Computed values

| compound | symmetry | case | theory | remark | result |
|---|---|---|---|---|---|
| amorphous Si3N4 with 4.3 NH2 and 4.3 NH per nm² | - | reaction N-H* + HfCpCl3 → N-Hf(C5H5)Cl2* + HCl (HfCpCl3 = trichloro(cyclopentadienyl)hafnium), 1.16 nm² cell | rev-vdW-DF2//r²SCAN+rVV10 | not checked against measurements; its edge-sharing tetrahedra may be unusually reactive; one patch of a glass that a learned potential made; the slab has a lower form | reaction energy from the separated reactants to the separated products -0.13 eV |
| indium gallium zinc oxide (InGaZnO4) | P2/m, no. 10 | Zn_Ga–Al_Ga center, Ga and Zn ordered in rows, charge 0, spin 1/2, about Cs symmetry, nucleus: O with 1 Al at 1.88 Å and 3 In at 2.23 to 2.27 Å, 2.6 Å from the atom with the most spin | r²SCAN on HSE06 geometries | - | ¹⁷O quadrupole coupling constant -1.03 MHz; Voronoi spin population of the atom 0.053 electrons |
| aqueous reaction of water with the SiCN model cluster Si(CH3)(OH)2-NHSiH3 that breaks the Si–N bond | - | associative pathway in pure water, 3 extra explicit H2O | PBE0-D3(BJ)/SMD//B3LYP-D4 | this method missed its lab check; in ωB97M-V/SMD it lies below a neighboring minimum, so is no barrier from that side | ΔG‡(TS1) vs. separated reactants (Si–O formation + H transfer, 25 °C) 93.2 kJ mol⁻¹; ΔG(separated reactants → TS2) for Si–N bond cleavage with 2 transfers of H at 25 °C 89.2 kJ mol⁻¹ |
| clean AlN(10-10) | - | Cl atom (bonded to Al of the surface) of the adsorbed product of the step MoO2Cl2 → MoO2Cl* + Cl*, θ = 1.08 nm⁻² | PBEsol ΔSCF on r²SCAN+rVV10 geometries | its lab check passed, but had no case like this; the product may have lower forms | BE(Cl 2p3/2) relative to E_vac of the surface prior to adsorption (single-line experimental calibration) 203.64 eV |
| Al3Sc intermetallic | Pm-3m, no. 221 | bound I–vacancy pair, with the vacancy on the Al site,, I with 4 Sc and 8 Al neighbors | r2SCAN | rough, from a coarse k-mesh | Ω_rel 16.4 Å³ |
| YF3 (010) surface | - | reaction Y(NH3)* + NH3(g) → Y(NH3)2* at a top Y atom (originally bonded to 8 F), periodic surface cell, 1.66 nm² in area | ωB97M-V//r²SCAN+rVV10 | not checked against measurements; a state may be metastable | ΔE of ligand uptake 0.67 eV |
| one Cl atom replacing one O atom in amorphous In-Zn oxide (In:Zn atomic ratio 2:1) | - | O site originally coordinated by four In atoms at 2.05, 2.10, 2.20 and 2.34 Å | DD-PBE0 | a learned potential made the glass; not checked against measurements; one site in one model; includes a lasting rearrangement of the glass | (+1/-1) charge transition level below the CBM -1.32 eV |
| rock-salt MgO | - | Au_Mg defect, in the q = -1 charge state | PBEsol | - | d(Au–O) for the 6 closest O atoms 2.31 Å; force constant k of the Au–O stretch (6 nearest O atoms) 4.6 eV/Å² |
| H2 adsorbed on the Si-terminated (112) surface of tetragonal MoSi2 | - | - | optB88-vdW//rev-vdW-DF2 | the same calculation in rev-vdW-DF2 missed its lab check | adsorption energy (negative values indicate binding) -0.08 eV |
| the second intermediate in the aqueous cleavage of the Si-O bond of Si(OSiH3)3-OSiH3 (a cluster model of SiO2) by H3PO4 | - | 3 further explicit waters, etchant at 1 mol/L, associative path; at this point: adduct | B3LYP-D4/C-PCM | - | Si–O(leaving group) distance 1.948 Å |
| p(2×1)-O/Mo(110) (0.5 ML, threefold hollow) | - | O atom (bonded to C, and to 2 Mo of the surface; O-C 1.19 Å, O-surface Mo 2.40 to 2.56 Å) of intact adsorbed Mo(CO)6, θ = 0.89 nm⁻² | PBEsol ΔSCF on r²SCAN+rVV10 geometries | not checked against measurements; at best metastable, as a reacted form is lower | O 1s binding energy plus the adsorbate-free surface's work function, minus the 1s binding energy of O bonded to C in gaseous hexacarbonylmolybdenum -1.90 eV |
| diamond cubic Si | Fd-3m | Pd on Si's site, net spin 0 μB at charge 0 and 1 μB at charge -1 | r2SCAN | the spin is unsure; such energies were too low in their lab check | vertical photoionization energy for electron emission from charge state -1 0.22 eV; vertical photoluminescence energy for hole capture at charge -1 0.55 eV |